Calculated properties

At the HSE06 level, HfTiO4 (Pmmm) shows a calculated band gap of 3.26 eV. In experiments on HfTiO4 (orthorhombic, Pbcn), the optical gap is 3.42 eV (film, annealed, indirect allowed transition, XPS Hf:Ti 0.38:0.62, optical absorption).
According to HSE06, tetragonal perovskite potassium niobate has a calculated band gap of 2.90 eV.